{"compound": "clean (001)-oriented C54 TiSi2 surface", "system": "surface Si atom (bonded to Si and 4 Ti, and to Ta of the adsorbate; 0.1 Å below the adsorbate-free surface's top heavy atom; one of 2 alike) beside reacted TaCl5 (split into Cl4Ta (on Si and Ti) and Cl (on Ti)), 0.64 nm⁻² coverage", "method": "r2SCAN ΔSCF on r2SCAN+rVV10 geometries", "remark": "its lab check passed, but had no case like this; the thin slab distorts; the surface is metastable, as it has a lower form; other products may be lower", "core-level Si 2p3/2 binding energy (from the Fermi level, calibrated to one measured line) [eV]": 99.07, "core-level Si 2p3/2 binding-energy shift (relative to the substrate's own line) [eV]": 0.10, "initial-state part of the Si 2p3/2 shift (relative to the substrate's own line) [eV]": 0.06, "final-state (screening) part of the Si 2p3/2 shift (relative to the substrate's own line) [eV]": 0.04}
{"compound": "surface reaction CHCHCC_ads → CHCC_ads + CH_ads over Cu(111)", "method": "rev-vdW-DF2", "remark": "this method missed its lab check", "activation barrier from the adsorbed reactant [eV]": 1.94}